First-principles data

Calculations on an O atom (bonded to 2 In and 2 Ga; 2.64 Å from the defect) at an O vacancy (charge +2; the missing O was bonded to 4 In; nearest metals In at 2.0 Å, In at 2.3 Å, In at 2.3 Å, In at 2.4 Å and Ga at 3.8 Å) in amorphous oxide with a metal composition of In:Ga:Zn = 2:3:1 with DFT-r2SCAN (remark: not checked against measurements; a learned potential made the glass; includes a lasting rearrangement of the glass; without the cell's charged background, about 0.2 eV higher per unit of positive charge; with the core hole its sign may differ) yield an initial-state O 1s core-level binding energy shift relative to the O average in the defect-free film of 0.15 eV and an initial-state oxygen 1s core-electron binding energy minus that of the same atom without the defect of 0.20 eV.

With DFT-r2SCAN, we obtain for an O atom (bonded to 1 In and 2 Ga; 3.14 Å from the defect) at an O vacancy (charge 0; the missing O was bonded to 2 Ga and 1 Zn; nearest metals Zn at 1.3 Å, Ga at 1.5 Å, Ga at 2.9 Å, Ga at 3.2 Å and Ga at 3.3 Å) in amorphous In-Ga-Zn oxide (In:Ga:Zn = 1:4:1) (remark: not checked against measurements; a learned potential made the glass; with the core hole its sign may differ) an initial-state O 1s core-level binding energy shift relative to the O average in the defect-free film of -0.43 eV and an initial-state oxygen 1s core-electron binding energy minus that of the same atom without the defect of -0.15 eV.

With DFT-r2SCAN, we obtain for an O atom (bonded to 4 In; 3.58 Å from the defect) at an O vacancy with one H 3.6 Å away (charge -1; as H on metal; the missing O was bonded to 2 In, 1 Ga and 1 Zn; the metals nearest to the vacant site are Zn at 1.8 Å, In at 1.8 Å, Zn at 2.5 Å, In at 2.7 Å and In at 3.5 Å) in amorphous oxide with a metal composition of In:Ga:Zn = 4:1:1 (remark: not checked against measurements; a learned potential made the glass; it may ionize in a larger cell; metals trap two of the electrons, and in HSE06 such forms are almost never as stable as charge +1; without the cell's charged background, about 0.2 eV higher per unit of positive charge; with the core hole its sign may differ) an initial-state O 1s core-level binding energy shift relative to the O average in the defect-free film of -0.20 eV and an initial-state oxygen 1s core-electron binding energy minus that of the same atom without the defect of 0.11 eV.

With DFT-r2SCAN, we obtain for an O atom (bonded to 1 Ga and 3 Zn; 3.07 Å from the defect) at interstitial H (charge -1; as H on metal; nearest metals Zn at 1.7 Å, In at 2.0 Å, In at 2.8 Å, Zn at 3.1 Å and Ga at 3.4 Å) in amorphous oxide with a metal composition of In:Ga:Zn = 1:1:2 (remark: not checked against measurements; a learned potential made the glass; usually not the lowest form at this charge; without the cell's charged background, about 0.2 eV higher per unit of positive charge; with the core hole its sign may differ) an initial-state O 1s core-level binding energy shift relative to the O average in the defect-free film of 0.19 eV and an initial-state oxygen 1s core-electron binding energy minus that of the same atom without the defect of -0.20 eV.